{"formula": "monoclinic KYBeF6 (potassium yttrium beryllium fluoride)", "sg": "No. 11", "case": "absolute temperature 300 K", "xc": "r²SCAN", "lattice thermal conductivity [W/(m K)]": 1.4, "isotopically pure lattice thermal conductivity [W/(m K)]": 1.4, "lattice thermal diffusivity [mm²/s]": 0.55, "heat capacity weighted anharmonic linewidth percent of frequency": 5.4}